Calculated properties

Ta3N5 [Cmcm], interstitial K; DD-RSH-CAM; d_min(K–N), q = +1 2.51 Å